Simulation summary

Cu (Fm-3m), ordered alloy with Pd on 1 of 16 Cu sites, neutral Cu15Pd cell of symmetry Im-3m / PBEsol / average cell edge a reduced to the host unit cell 3.587 Å
Mo (Im-3m), ordered alloy with Bi on 1 of 16 Mo sites, neutral Mo15Bi cell of symmetry Pm-3m / r2SCAN / average cell edge a reduced to the host unit cell 3.180 Å
elemental ruthenium (P6_3/mmc), ordered alloy formed by replacing 1 out of every 16 Ru atoms with Cu, Ru15Cu (P-6m2), uncharged cell / RPBE / average cell edge a reduced to the host unit cell 2.731 Å / mean cell parameter c, normalised to the host cell 4.307 Å
germanium (Fd-3m), ordered alloy formed by replacing 1 out of every 16 Ge atoms with Si, Ge15Si (F-43m), uncharged cell / PBEsol / average cell edge a reduced to the host unit cell 5.655 Å